* the gas-phase dissociative electron attachment e⁻ + SiF2(OMe) → SiF(OMe)⁻ + F: ωB97M-V//ωB97X-D3(BJ) (remark: not checked against measurements) thermodynamic threshold energy at 0 K 4.41 eV
* α-cristobalite SiO2(101) with 4.9 single silanols per nm², S atom (in a molecule with no bond to the surface; bonded to H and C; accepting an H bond from O) of intact adsorbed PhSH, coverage 0.61 per nm²: r2SCAN ΔSCF on r2SCAN+rVV10 geometries (remark: its lab check passed, but had no case like this) sulfur 2p3/2 ionisation energy referred to the adsorbate-free surface's vacuum level after calibration against a single measured line 169.23 eV
* amorphous Al₂O₃ with 7.2 OH/nm², 3-hexyne adsorbed, 1.11 nm² cell, gas at 10 Pa: transition-state theory on r2SCAN+rVV10 (remark: not checked against measurements; includes a surface proton's move; one patch of a glass that a learned potential made; the slab has a lower form) log10(equilibrium coverage) of the molecularly adsorbed species at 250 °C, as a fraction of sites and with reactions neglected -5.6
* pristine (1̄11) facet of m-HfO₂, surface O atom (bonded to N of the adsorbate; 2.2 Å above the adsorbate-free surface's top heavy atom) beside reacted NF3 (split into NO (with O from the slab, with no bond to the surface) and 3 × F (on Hf)), coverage 0.76 per nm²: HSE06 ΔSCF on r2SCAN+rVV10 geometries (remark: its lab check passed, but had no case like this; other products may be lower; less sure, as electrons probably drifted into a level that the hole pulls down) oxygen 1s ionisation energy referred to the adsorbate-free surface's vacuum level after calibration against a single measured line 542.08 eV, O 1s BE shift from the substrate signal 6.59 eV
* Si(111), with one H on each top Si atom, etch step (*Si)2SiBr2 + Br(g) → (*Si)SiBr3 + *Si• (Br• breaking the Si-Si back bond; once the site has reacted with 1 HBr), 1.15 nm² cell: RPBE//r2SCAN+rVV10 (remark: not checked against measurements; the path was followed in a higher electronic state; without the halogen atom's spin-orbit coupling) energy change from the separated reactants to the product -0.74 eV
* OH⁻-induced splitting of the Si–N bond of the water-solvated silicon nitride cluster Si(OH)₃-NHSiH₃, 3 further explicit waters, etchant at 1 mol/L, associative path: LC-ωPBE-D3(BJ)/SMD//B3LYP-D4 (remark: this method missed its lab check; the change with temperature is unreliable; ωB97M-V's Si-N barriers are far below those from measured etch rates) log10 of the reaction rate per bond in 1/s from the Eyring equation at 80 °C with 1 M etchant 3.7
* scandium trialuminide in Pm3̄m, No. 221, substrate-free layer, 1.89 nm thick, parallel to the (111) plane, 8 atomic layers, with 3.5 H atoms/nm² adsorbed in an ordered layer on the top face: r²SCAN density of states at the Fermi energy per conductor atom 0.303 states/(eV atom)
* rock-salt TiC in Fm-3m, B on C's site: GGA-PBEsol (remark: not checked against measurements) change in defect formation energy at -1.5% volumetric strain under hydrostatic deformation 56 meV, change in defect formation energy at +1.5% volumetric strain under hydrostatic deformation -56 meV, strain-induced change in formation energy, (001) biaxial strain of -2% 121 meV, strain-induced change in formation energy, (001) biaxial strain of +2% -113 meV, formation energy relative to the unstrained crystal at -1% strain under [100] uniaxial stress 24 meV, formation energy relative to the unstrained crystal at +1% strain under [100] uniaxial stress -23 meV
* amorphous Si₃N₄ surface with 4.3 NH₂ nm⁻² and 4.3 NH nm⁻², trichloro(cyclopentadienyl)hafnium adsorbed on a full inhibitor layer of acetic acid (bound by AcOH + NH2* → C2H3O2* + NH3; 4.3 per nm²), 1.16 nm² cell: optB88-vdW//r2SCAN+rVV10 (remark: not checked against measurements; one patch of a glass that a learned potential made; the slab has a lower form) non-dissociative adsorption energy (negative if bound) -1.05 eV
* Tc–Rh pair (neutral atoms, isolated), lowest electronic state found, classical scattering by the repulsive part of the potential, Rh striking Tc at rest, by laboratory energy: scalar-relativistic r2SCAN (remark: not checked against measurements) stopping cross section due to elastic nuclear collisions at 205 eV 456 eV Å², stopping cross section due to elastic nuclear collisions at 615 eV 924 eV Å², stopping cross section due to elastic nuclear collisions at 2051 eV 1830 eV Å², stopping cross section due to elastic nuclear collisions at 6153 eV 2980 eV Å²
* NiSi2 in Fm-3m, Ni vacancy: RPBE (remark: the same calculation in r2SCAN missed its lab check on diffusion in compounds) migration energy 1.87 eV
* uncovered W(100) substrate, one impact of a neutral 25 eV He atom, incident along the normal, on a line that passes 1.46 Å from W at the top and 1.59 Å from W at the top, slab at 0 K, depths below the host's highest atom, negative above it: r2SCAN molecular dynamics (remark: one trajectory, not a mean) distance from the projectile to the nearest atom at 12.5 fs 1.22 Å, distance from the projectile to the nearest atom at 15.7 fs 1.41 Å, distance from the projectile to the nearest atom at 34.3 fs 1.35 Å, distance from the projectile to the nearest atom at 44.2 fs 1.07 Å, distance from the projectile to the nearest atom at 52.7 fs 1.79 Å, distance from the projectile to the nearest atom at 78.7 fs 1.72 Å